{"formula": "PdNiGeSi", "sg": "Pmn21", "xc": "GGA-PBE", "formation energy per atom [eV atom⁻¹]": -0.41}
{"formula": "intermetallic LiFeSn4", "sg": "I4/mcm, no. 140", "xc": "GGA-PBE", "formation energy per atom [eV atom⁻¹]": -0.08}
{"formula": "NaGd4FeO8 (sodium gadolinium iron oxide)", "sg": "Cmmm, no. 65", "xc": "PBE+U", "formation energy per atom [eV atom⁻¹]": -2.99}
{"formula": "Mg3Cu2O5 (magnesium copper oxide)", "sg": "Immm, no. 71", "xc": "r²SCAN", "remark": "doubtful: it includes the strain energy of another functional's geometry", "formation energy per atom [eV atom⁻¹]": -1.97}